{"formula": "Ir(111)-(2×2) with 0.25 ML of O in fcc sites", "case": "Br atom (bonded to Ti) of intact adsorbed TiBr4, 0.98 nm⁻² coverage", "xc": "r2SCAN ΔSCF on r2SCAN+rVV10 geometries", "remark": "its lab check passed, but had no case like this; at best metastable, as a reacted form is lower; a bond of the surface opens", "EB(Br 3d5/2) (EF = 0, calibrated to one experimental line) [eV]": 68.37}
{"formula": "Ca interstitial in a-Ta3N5", "case": "EF = (E_VBM + E_CBM)/2", "xc": "HSE06 on r2SCAN geometries", "remark": "not checked against measurements; a learned potential made the glass", "most stable charge state [e]": 2}
{"formula": "amorphous indium gallium zinc oxide with an atomic ratio of In:Ga:Zn = 2:1:2", "case": "12 O atoms (those within 4 Å of the defect) at an O vacancy (charge +2; the missing O was bonded to 1 In and 3 Zn; nearest metals Zn at 1.9 Å, Zn at 2.4 Å, Zn at 2.4 Å, In at 2.6 Å and Zn at 3.1 Å)", "xc": "r2SCAN meta-GGA", "remark": "not checked against measurements; a learned potential made the glass; without the cell's charged background, about 0.2 eV higher per unit of positive charge", "average O 1s XPS binding-energy shift (initial-state approximation, referenced to the same atoms without the defect) [eV]": 0.21}
{"formula": "Ni(Me-amd)2 adsorbed on Ni/Si-terminated NiSi(111) precovered with 3.9 I per nm²", "case": "1.54 nm² cell, Me-amd: N,N'-dimethylacetamidinate", "xc": "r2SCAN+rVV10//rev-vdW-DF2", "remark": "the same calculation in rev-vdW-DF2 missed its lab check on clean surfaces; the surface itself rearranges; the layer rearranges into a higher form than its reference, and a lower one may exist; an adsorbed state may be short-lived; it may split as it lands", "adsorption energy, with more negative values meaning stronger binding [eV]": -3.96, "ΔΔE_ads vs. clean surface (positive = weaker binding) [eV]": 1.37}
{"formula": "a (110) superlattice of perovskite SrTiO3 and SrHfO3", "case": "1 and 3 cation planes in turn, stress-free, space group P21, pseudocubic axes a ≤ b", "xc": "DFT (PBEsol)", "remark": "not checked against measurements; the cell is polar, so this may be a frozen ferroelectric's response; omits the quantum motion that keeps real SrTiO3 non-polar", "P_ionic from formal oxidation states [μC cm⁻²]": 7.4}
{"formula": "reaction Me-amd* → CH3CNCH3* + CH3N* on Al-terminated Ni2Al3(10-11)", "case": "Me-amd: N,N'-dimethylacetamidinate", "xc": "r2SCAN+rVV10//rev-vdW-DF2", "remark": "not checked against measurements", "energy change of the surface reaction, each species adsorbed on its own [eV]": -0.58}
{"formula": "amorphous indium gallium zinc oxide with an atomic ratio of In:Ga:Zn = 2:3:1", "case": "O atom (of a hydroxyl; neighbours Ga at 1.86 Å (which has 4 O), In at 2.11 Å (6 O); H at 1.023 Å; 1.02 Å from the defect) at interstitial H (charge +1; as a hydroxyl; nearest metals Ga at 2.3 Å, In at 2.6 Å, In at 2.7 Å, In at 2.9 Å and In at 2.9 Å)", "xc": "r2SCAN meta-GGA", "remark": "such values missed their lab check; a learned potential made the glass", "C_Q (e²qQ/h) of ¹⁷O [MHz]": 6.04, "η (EFG)": 0.20}
{"formula": "amorphous indium gallium zinc oxide with an atomic ratio of In:Ga:Zn = 1:4:1", "case": "Ga atom (bonded to 5 O at 1.88 to 2.04 Å), quenched structure 3, no defects", "xc": "r2SCAN with semicore states", "remark": "such values missed their lab check; a learned potential made the glass", "C_Q (e²qQ/h) of ⁷¹Ga [MHz]": -15.4}
{"formula": "SiCl3(a) → SiCl2(a) + Cl(a) on the Rh(100) facet", "xc": "RPBE//rev-vdW-DF2", "remark": "not checked against measurements", "energy change of the surface reaction, each species adsorbed on its own [eV]": -0.75}
{"formula": "uncovered (111) face of aluminum", "case": "C atom (bonded to 3 H and N; C-N 1.45 Å; one of 4 alike) of intact adsorbed Sn(NMe2)4, 0.91 nm⁻² coverage", "xc": "PBEsol ΔSCF on r2SCAN+rVV10 geometries", "remark": "not checked against measurements; partly dissociated, with a bond stretched by over 18%; at best metastable, as a reacted form is lower; the hole is probably overscreened in this small cell; a charge-transfer final state, so the main line may lie higher", "vacuum-referenced C 1s binding-energy shift (using the adsorbate-free surface work function) relative to C bonded to 3 H and N in gaseous Sn(NMe2)4 [eV]": -1.13}
{"formula": "Si-N bond-breaking reaction in wet etching of silicon nitride by aqueous H3PO4 plus H3O⁺ (cluster model Si(NHSiH3)3-NH2)", "case": "associative mechanism, 3 additional explicit waters, preformed etchant complex at 1 mol/L", "xc": "LC-ωPBE-D3(BJ)/SMD//B3LYP-D4", "remark": "this method missed its lab check; the change with temperature is unreliable; ωB97M-V's Si-N barriers are far below those from measured etch rates", "lg(k/s⁻¹) per bond from Eyring theory at 160 °C and c(preassociated etchant) = 1 mol/L": 10.3}
{"formula": "V2AlC", "sg": "#194", "case": "one O atom captured by the V monovacancy, O coordinated by 3 Al and 1 V, vacancy formation energy included, O from H2O releasing H2, removed V referenced to elemental V", "xc": "RPBE on rescaled r2SCAN geometries", "remark": "not checked against measurements", "solution energy without ZPE correction [eV]": 2.81, "solution energy including r2SCAN zero-point energy [eV]": 2.61}
{"formula": "amorphous In-Zn-O with In:Zn = 1:5", "case": "Zn atom (bonded to 4 O; 3.94 Å from the defect) at an O vacancy holding two H (charge +2; as one H on metal and a hydroxyl; the missing O was bonded to 2 In and 2 Zn; nearest metals Zn at 1.9 Å, Zn at 1.9 Å, In at 2.6 Å, In at 2.9 Å and Zn at 3.3 Å)", "xc": "r2SCAN meta-GGA", "remark": "such values missed their lab check; a learned potential made the glass", "C_Q (e²qQ/h) of ⁶⁷Zn [MHz]": 23.2, "η (EFG)": 0.08}
{"formula": "SrZrO3 in the perovskite structure with 1 Nb and 1 N substituting for Zr and O, respectively, per 8 f.u.", "case": "most stable configuration found, fully relaxed, P1 symmetry, pseudocubic a ≤ b ≤ c, clamped single-domain values at 0 K", "xc": "DFT (PBEsol)", "remark": "not checked against measurements; the cell is polar, so this may be a frozen ferroelectric's response", "a-axis relative permittivity between −1 and +1 MV/cm": 45.6, "ΔPa at E = 1 MV/cm (stiffer polarity) [μC cm⁻²]": 3.94, "stored energy density ∫E dP from 0 to 1 MV/cm along a, in the stiffer sense [J/cm³]": 1.95, "induced polarization P_ind (1 MV/cm, E ∥ a, softer sense) [μC cm⁻²]": 3.96, "energy storage density (ESD) at 1 MV/cm in the softer of the ±a directions [J/cm³]": 1.97}
{"formula": "the aqueous cleavage of the Si-N bond of Si(OH)2F-NHSiH3 (a cluster model of silicon nitride) by two HF", "case": "3 further explicit waters, etchant at 1 mol/L, its parts already together, associative path", "xc": "PBE0-D3(BJ)/SMD//B3LYP-D4", "remark": "this method missed its lab check", "complexation free energy at 25 °C (reactant complex minus separated reactants) [kJ/mol]": 14.9, "G_rel of the 1st TS (forming Si–F bond, 25 °C, zero at separated reactants) [kJ/mol]": 46.8, "Gibbs energy of the addition intermediate at 25 °C measured from the isolated reactants [kJ/mol]": -9.1, "Gibbs free energy of TS2 (Si–N bond cleavage) relative to the separated reactants at 25 °C [kJ/mol]": 2.4, "Gibbs free energy of the product complex relative to the separated reactants at 25 °C [kJ/mol]": -52.3}
{"formula": "reaction Ru(C2H5)Cp(CO)2* → Ru(C2H5)(CO)2* + (Cp)* on Ru(10-15) precovered with 8.9 O per nm²", "case": "surface cell area 1.69 nm²", "xc": "harmonic transition-state theory on r2SCAN+rVV10//rev-vdW-DF2", "remark": "the same calculation in rev-vdW-DF2 missed its lab check on clean surfaces' barriers; the layer rearranges into a higher form than its reference, and a lower one may exist; the layer has a lower arrangement that the search missed; the search may have missed a lower arrangement of the layer; DFT didn't follow the whole path; may be too fast, as any rise to the separated fragments isn't counted", "log₁₀ of the forward rate constant kf (s⁻¹) at 200 °C": -3.7, "log₁₀ of the forward rate constant kf (s⁻¹) at 300 °C": -0.8, "log₁₀ of the forward rate constant kf (s⁻¹) at 400 °C": 1.3}
{"formula": "rearranged form of fluorinated monoclinic HfO2(-111), with F, then modified (O replaced by 2 F: 1.5 per nm²)", "case": "recoil ejection of HfF5 from the surface, kick away from the surface along its normal, on HfF5 as a whole incl. bridging ligands, 2 Hf-O, 1 Hf-F and 5 F-Hf anchoring bonds, Hf 3.77 Å below the topmost atom, 1.31 nm² cell, 0 K", "xc": "r2SCAN molecular dynamics", "remark": "not checked against measurements; may be off, as the trajectory didn't conserve energy well; it passes close to another atom; a weaker kick sends it skimming sideways, and might free it in the end; the threshold for a recoil of one of its atoms alone could be quite different", "Eth for ejection of Hf as HfF4 [eV]": 13.3}
{"formula": "scandium-doped InSb (F-43m) with a dopant concentration of 4.5×10²⁰ atoms/cm³ (3.12% of the indium replaced)", "case": "periodically arranged neutral impurities, cell dimensions from r2SCAN+rVV10 for the undoped crystal, no spin-orbit interaction", "xc": "TASK on r2SCAN geometries", "remark": "not checked against measurements", "M_rms·V_cell for dopant scattering of electrons (q = 0.83 Å⁻¹, states 0.74 eV from Ec) [eV Å³]": 130}
{"formula": "substitutional phosphorus on an tantalum site in a-Ru50Ta50", "case": "average over sites", "xc": "r2SCAN meta-GGA", "remark": "a learned potential made the glass", "Bader charge of P [e]": -0.73, "VB(P) [Å3]": 16.1, "P magnetic moment [μB]": 0, "d_min(P–X), X = any neighbouring atom [Å]": 2.36}
{"formula": "Si", "case": "(N(Si) + Sn(Si)) complex, net spin moment: 0 μB for charge +1, 1 μB for charge 0", "xc": "r2SCAN + one-dimensional multiphonon theory with HSE06 coupling", "remark": "from an extrapolated curve; such values missed their lab check badly, and real capture can be far faster", "direct multiphonon-emission cross section for valence-band hole capture at 300 K, q = 0 [cm²]": 1.4e-15}
{"formula": "acid dissociation [Zr(C4H4O6)(H2O)6]²⁺ ⇌ [Zr(C4H4O6)(OH)(H2O)4]⁺ + H2O + H⁺ in water", "case": "ligand, in any protonation state: L-tartrate", "xc": "PBE0-D3(BJ)/SMD//B3LYP-D4 with no outer waters and a literature proton hydration energy", "remark": "the same calculation in ωB97M-V/SMD missed its lab check; the method's mean absolute error on like measurements is 4.1 log units", "ionisation constant pKa at 25 °C": -0.7}
{"formula": "amorphous Ga-Zn-O with Ga:Zn = 1:2", "case": "O atom (bonded to 1 Ga and 2 Zn; 3.17 Å from the defect) at an O vacancy with one H 3.9 Å away (charge -1; as H on metal; the missing O was bonded to 4 Zn; the metals nearest to the vacant site are Zn at 1.6 Å, Zn at 1.8 Å, Zn at 1.9 Å, Zn at 2.1 Å and Zn at 2.9 Å)", "xc": "LAK on r2SCAN geometries", "remark": "such values missed their lab check; a learned potential made the glass; it may ionize in a larger cell; metals trap two of the electrons, and in HSE06 such forms are almost never as stable as charge +1", "C_Q (e²qQ/h) of ¹⁷O [MHz]": 2.93}
{"formula": "solid TiZr(C5H11NO2)3(C3H7O)2 (C5H11NO2 has SMILES CN(CC[O-])CC[O-], C3H7O has SMILES CCC[O-])", "case": "ordered representation of a disordered molecular crystal, in space group C2/c, primitive cell containing 4 formula units", "xc": "rev-vdW-DF2", "dens. [g/cc]": 1.499, "unit-cell length along the unique axis [Å]": 10.317}
{"formula": "self-trapped holes (a peroxide at charge +2) in amorphous Ga-Zn oxide (Ga:Zn = 1:5)", "case": "in a few-Å radius around a VBM O site, initial first shell: 1 Ga at 1.89 Å and 3 Zn at 2.02, 2.08, 2.16 Å", "xc": "r2SCAN meta-GGA", "remark": "a learned potential made the glass; not checked against measurements, and a related check on crystals missed; a single hole may be bound too weakly; one site in one model; includes a lasting rearrangement of the glass; a lower form of another sort isn't counted", "Ec − ε(1+/2+) [eV]": 0.56, "ε(1+/2+) − Ev [eV]": 0.81}
{"formula": "amorphous phase of InGaZnO4 (3 K/ps quench)", "case": "O atom (neighbours Ga at 1.87 Å (which has 4 O), Ga at 1.95 Å (6 O), In at 2.07 Å (5 O)), pristine, quenched model 5, 1 eV broadening, energies calibrated against the measured ZnO peak", "xc": "LAK with a full core hole on r2SCAN geometries", "remark": "not checked against measurements; a learned potential made the glass", "absolute height of the 1st of 4 peaks in the oxygen K-edge absorption spectrum [Mb]": 1.04, "peak absorption cross section at the oxygen K edge (2nd peak out of 4) [Mb]": 0.86, "O K-edge XANES peak cross-section (peak 3 of 4) [Mb]": 0.69, "O K-edge XAS intensity at the top of peak 4 of 4 (as a cross section) [Mb]": 0.35}
{"formula": "a rearranged form of amorphous Si3N4 with F and NH, after adsorbing 6.9 HF per nm²", "case": "1.16 nm² cell", "xc": "r2SCAN+rVV10", "remark": "a rebuilt layer, which a real surface needn't reach; one patch of a glass that a learned potential made", "mean net atomic charge (Bader) before modification, surface N that gains 1 added H neighbors [e]": -2.31, "post-modification mean Bader charge of surface N bound to 1 added H [e]": -1.87, "dbb(N–Si), mean over intact back bonds, before modification, surface N bonded to 1 added H [Å]": 1.745, "mean N–Si back-bond length after modification, intact back bonds of surface N bonded to 1 added H [Å]": 1.706}
{"formula": "GaAs", "case": "(S(As) + V(Ga)) complex, most stable configuration of each charge state", "xc": "HSE06 hybrid DFT", "relaxation volume in charge state -2 with the Fermi level at the valence band maximum [Å3]": -16.9, "charge-state -2 relaxation volume, Fermi level pinned to the conduction band edge [Å3]": -54.4, "linear strain dependence of the formation energy under in-plane biaxial tension on (001), defect charge -2, Fermi level pinned at the valence band edge [meV/%]": 87, "minimum ∂E_form/∂ε over orientations, uniaxial tension along [110] with lateral relaxation, charge state -2, Fermi level at Ev [meV/%]": 34, "max. dE_f/dε over orientations (uniaxial stress ∥ [110], tensile ε > 0, q = -2, EF = E_VBM) [meV/%]": 51}
{"formula": "H2O on Br-precovered Mo(321) (7.2 Br/nm²)", "case": "surface cell area 1.11 nm²", "xc": "optB88-vdW//rev-vdW-DF2", "remark": "the same calculation in rev-vdW-DF2 missed its lab check on clean surfaces", "adsorption energy, with more negative values meaning stronger binding [eV]": -0.72, "ΔΔE_ads vs. clean surface (positive = weaker binding) [eV]": 0.13}
{"formula": "amorphous In-Zn-O with In:Zn = 5:1", "case": "Zn atom (bonded to 4 O at 1.94 to 2.05 Å), quenched structure 6, no defects", "xc": "r2SCAN with semicore states", "remark": "such values missed their lab check; a learned potential made the glass", "C_Q (e²qQ/h) of ⁶⁷Zn [MHz]": -21.8}
{"formula": "amorphous In-Zn-O with In:Zn = 1:2", "case": "In atom (bonded to 5 O at 2.09 to 2.19 Å), quenched structure 4, no defects", "xc": "LAK on r2SCAN geometries", "remark": "such values missed their lab check, which had only other elements; a learned potential made the glass", "¹¹⁵In NMR quadrupolar coupling parameter C_Q [MHz]": 298}
{"formula": "MoP", "sg": "#187", "case": "oxygen trapped by the molybdenum vacancy, O coordinated by 2 Mo and 4 P", "xc": "r2SCAN meta-GGA", "remark": "not checked against measurements", "binding energy of interstitial oxygen to the vacancy excluding ZPE (positive for attraction) [eV]": 0.89, "binding energy Eb between the vacancy and the O interstitial (zero-point vibrations included, positive if binding is favourable) [eV]": 0.92}
{"formula": "Ge(110), with one H on each top Ge atom", "case": "etch step (*Ge)(*GeH)2Ge(OH) + H2O(g) + NH3(g) → (*GeH)2Ge(OH)2 + *GeH + NH3(g) (H2O breaking the Ge-Ge back bond, with NH3 as the proton's relay), 1.36 nm² cell", "xc": "HSE06-D3(BJ)//r2SCAN+rVV10", "remark": "r2SCAN+rVV10 missed its lab check on barriers; a higher saddle may lie on the way; the saddle covers only a later part of the step", "activation energy from the adsorbed state [eV]": 2.00, "ΔETS vs. isolated reactants [eV]": 1.15}